Calculated properties

amorphous InGaZnO4, Zn atom (bonded to 5 O; 3.73 Å from the defect) at an O vacancy holding two H (charge +2; as one H on metal and a hydroxyl; the missing O was bonded to 2 Ga and 1 Zn; nearest metals Ga at 1.8 Å, Ga at 1.9 Å, Zn at 2.5 Å, Zn at 3.9 Å and Ga at 3.9 Å) | r²SCAN (remark: such values missed their lab check; a learned potential made the glass; the sign means little, as η is near 1) | ⁶⁷Zn quadrupolar coupling constant C_Q -28.3 MHz | quadrupole asymmetry parameter η 0.99